r²SCAN+rVV10 predicts that polar orthorhombic (Pca21) Hf0.5Zr0.5O2 with Y on 6.25% of the cation sites and compensating vacancies on 1.56% of the O sites ((111) film at 0% biaxial strain, one quasi-random Hf15Zr15Y2O63 cell) has a mean Z* of Y of 3.97 e, a mean Z* of Hf of 5.21 e, a mean Z* of Zr of 5.29 e and a mean Z* of O of -2.63 e.